First-principles data

ordered AlTa0.5Nb0.5O4 (P-1)
functional: B3PW91
theoretical Eg (direct): 5.167 eV

C18H16O4S2 (P21/c), at 4 GPa
functional: HSE06+D3
theoretical Eg (direct): 3.428 eV
harmonic mean of the directional hole effective masses: 1.975 m_e

HgS (mercury sulfide) (Pnma)
functional: HSE06+D3
theoretical Eg (direct): 3.160 eV
harmonic mean of the directional hole effective masses: 0.782 m_e
observed: HgS (P3121): band gap = 2.1 eV (red form)

Cd2Zn2STe3 (R3m)
functional: HSE06
theoretical Eg (direct): 0.944 eV
Voigt–Reuss–Hill shear modulus: 17.16 GPa
VRH-averaged elastic modulus E: 45.70 GPa
C11: 66.40 GPa
C12: 34.08 GPa
C13: 29.98 GPa